Simulation summary

Compound; Space group; Case; Theory; Calculated smallest direct gap [eV]
Ca3Tl3SeS2Cl3; Cm; +1% uniaxial strain along [100]; DD-r²SCANH; 4.257